Computed values

According to GGA-PBEsol, the band of the O-H stretch of hydrogen-bonded OH bonded to Si (the lower in wavenumber of 2 such; one mode per cell) at the reacting site before the step Sn-O-H* + HfCl4 → Sn-O-HfCl3* + HCl (earlier: SnCl4 binds at O-H and loses Cl as HCl, then H2O replaces the grafted group's Cl with OH, releasing HCl (three times)) on SiO2(101) (α-cristobalite, 4.9 single silanols/nm²) (A_cell = 1.6 nm²) (remark: such values missed their lab check in r2SCAN+rVV10) has a harm. freq. of 3103 cm^-1.